Calculated properties

amorphous P5Se55S40
functional: r²SCAN with HSE06's shift
remark: a learned potential made the glass
refractive index at 1550 nm: 2.360

arsenic-tellurium-sulfur glass (16 at.% As, 50 at.% Te and 34 at.% S)
functional: r²SCAN with HSE06's shift
remark: a learned potential made the glass
refractive index at 1550 nm: 4.043

amorphous Sb20Ge16Te64
functional: r²SCAN with HSE06's shift
remark: a learned potential made the glass
refractive index at 1550 nm: 4.996

germanium-arsenic-antimony-tellurium glass (28 at.% Ge, 22 at.% As, 5 at.% Sb and 45 at.% Te)
functional: r²SCAN with HSE06's shift
remark: a learned potential made the glass
refractive index at 1550 nm: 4.385